First-principles data

Ga2PtAgTi2 (P-6m2, no. 187) was studied in SevenNet-l3i5 (machine-learned potential), where its G_VRH equals 21.42 GPa, its modulus of elasticity (Hill average) equals 60.98 GPa, its elastic stiffness constant C11 equals 196.4 GPa, its elastic stiffness constant C12 equals 168.0 GPa, its elastic stiffness constant C13 equals 97.41 GPa and its elastic stiffness constant C33 equals 139.5 GPa. Within PET-OMAD-S (machine-learned potential), Ga3In3As2P4 (Pmm2, no. 25) is found to have a G_VRH of 33.01 GPa, a modulus of elasticity (Hill average) of 84.95 GPa, a Voigt-Reuss-Hill Poisson ratio ν_VRH of 0.287, a theoretical Vickers hardness (Hv, empirical model) of 4.984 GPa, a polycrystalline longitudinal elastic wave velocity vl of 4.766 km/s and a polycrystalline transverse sound velocity of 2.606 km/s.